Crystal; Space group; Method; Formation energy [eV per atom]
In3Bi3Te5Se; Cm, No. 8; DFT-r2SCAN; -0.27